r²SCAN on HSE06 geometries gives a complex of a Sc dopant on a Hf site and a Ta dopant on a Hf site in polar orthorhombic hafnium oxide (space group Pca21) (charge -1, spin 1/2, about C1 symmetry, nucleus: Hf with 7 O at 2.04 to 2.23 Å, 3.45 Å from the atom with the most spin) (remark: hardly checked against measurements for such a metal; the electron may be partly the host's own; the isotropic part lacks core polarization) an isotropic ¹⁷⁷Hf hyperfine coupling a of 17.8 MHz and an axial ¹⁷⁷Hf hyperfine coupling b (A∥ = a + 2b) of -0.40 MHz.